| Formula | Symmetry | Functional | Result |
|---|---|---|---|
| demicheleite-(I) (bismuth sulfoiodide) | - | r2SCAN+rVV10 | net magnetic moment μ 0.0 μB/atom |
| CaPd6Sn | P6_3/mmc | r2SCAN | calculated density 10.08 g cm⁻³; energy relative to the most stable decomposition products 20 meV/atom; energy of cohesion 4.26 eV per atom; electronic density of states at the Fermi level N(E_F) 0.38 per eV per atom |